Calculated properties

Hg2Ge (space group Fm-3m)
functional: DFT-LDA
mean density of states in a window of roughly ±0.2 eV centred on EF: 0.376 states/eV per atom
average band velocity magnitude at EF: 9.479 10⁵ m/s

B2 MgAg (space group Pm3̄m, cubic), biaxially strained by +0.8% in the (110) plane
functional: optB88-vdW
mean density of states in a window of roughly ±0.2 eV centred on EF: 0.283 states/eV per atom
average band velocity magnitude at EF: 12.88 10⁵ m/s
orientationally averaged unscreened plasma frequency: 8.528 eV
direction-averaged resistivity scaling figure of merit (ρ0λ): 9.222 10⁻¹⁶ Ω m²
mean in-plane stress σ∥ (positive = tensile): 1.058 GPa

ZrCu2Al (space group Fm-3m), on the lattice of ZrCu2In
functional: DFT-LDA
mean density of states in a window of roughly ±0.2 eV centred on EF: 0.330 states/eV per atom
average band velocity magnitude at EF: 6.932 10⁵ m/s

rock-salt ScSb (space group Fm3̄m, cubic), biaxially strained by +0.5% in the (110) plane
functional: DFT (PBEsol)
mean density of states in a window of roughly ±0.2 eV centred on EF: 0.184 states/eV per atom
average band velocity magnitude at EF: 6.866 10⁵ m/s
orientationally averaged unscreened plasma frequency: 2.994 eV
direction-averaged resistivity scaling figure of merit (ρ0λ): 38.36 10⁻¹⁶ Ω m²
strain energy per atom: 0.485 meV/atom
mean in-plane stress σ∥ (positive = tensile): 0.639 GPa

tetragonal LaAlGe (space group I4₁md, tetragonal)
functional: PBE+D3(BJ)
remark: doubtful
mean density of states in a window of roughly ±0.2 eV centred on EF: 0.195 states/eV per atom

CsCl-type RuAl, under biaxial strain of -2.25% in the (111) plane, other dimensions fixed
functional: DFT (PBE)
mean density of states in a window of roughly ±0.2 eV centred on EF: 0.761 states/eV per atom
average band velocity magnitude at EF: 5.733 10⁵ m/s
orientationally averaged unscreened plasma frequency: 8.034 eV
bare in-plane plasma frequency ωp,ab: 8.091 eV
Drude ħω_p (c-axis component): 7.919 eV
direction-averaged resistivity scaling figure of merit (ρ0λ): 5.417 10⁻¹⁶ Ω m²

C15 LaPt₂ (space group Fd3̄m, cubic)
functional: LDA+SOC
mean density of states in a window of roughly ±0.2 eV centred on EF: 0.382 states/eV per atom

AlB2-type TiB2 (space group P6/mmm), +2.4% uniaxial strain along [1-100], other dimensions held
functional: DFT (PBE)
mean density of states in a window of roughly ±0.2 eV centred on EF: 0.124 states/eV per atom